Simulation summary

[DFT (r2SCAN)] Sm2Ru5Ga9 (I4/mmm): reflectance dip wavelength = 400 nm, reflectivity at the dip wavelength = 40 %
[DFT (r2SCAN)] manganese gallium sulfide Mn₅GaS₈ (F4̄3m, no. 216): reflectance dip wavelength = 620 nm, reflectivity at the dip wavelength = 16 %